amorphous SiO2/HfO2 with an oxide layer of 75% Mo and 25% Sm
functional: r²SCAN
remark: a learned potential made the glass
added thickness: 4.11 Å
per-cation energy referenced to the corresponding crystalline oxide: -0.311 eV

a-SiO₂/a-HfO₂ interface with Ti–Y oxide interlayer (cation ratio 75:25)
functional: r²SCAN
remark: a learned potential made the glass
added thickness: 2.47 Å
per-cation energy referenced to the corresponding crystalline oxide: 0.044 eV

a-SiO₂/a-HfO₂ interface with Ba–Zr oxide interlayer (cation ratio 50:50)
functional: r²SCAN
remark: a learned potential made the glass
added thickness: 2.87 Å
per-cation energy referenced to the corresponding crystalline oxide: -0.715 eV

a-SiO₂/a-HfO₂ interface with Nb–Dy oxide interlayer (cation ratio 75:25)
functional: r²SCAN
remark: a learned potential made the glass
added thickness: 3.14 Å
per-cation energy referenced to the corresponding crystalline oxide: -0.098 eV

a-SiO₂/a-HfO₂ interface with Ba–Ge oxide interlayer (cation ratio 50:50)
functional: r²SCAN
remark: a learned potential made the glass
added thickness: 2.87 Å
per-cation energy referenced to the corresponding crystalline oxide: -0.887 eV

a-SiO₂/a-HfO₂ interface with Ba–Cs oxide interlayer (cation ratio 50:50)
functional: r²SCAN
remark: a learned potential made the glass
added thickness: 3.54 Å
per-cation energy referenced to the corresponding crystalline oxide: -1.50 eV